Computed values

W3Ni4Pt2 in C2/m (metal: Li) was studied in r2SCAN, where its reduction limit against Li equals 0.68 V and its capacity for Li of the first step of reduction equals 46 mAh/g.